| compound | space group | theory | ionization energy [eV] |
|---|---|---|---|
| monoclinic Ca₂BiNbO₆ (011) surface | No. 14 | r2SCAN | 3.68 |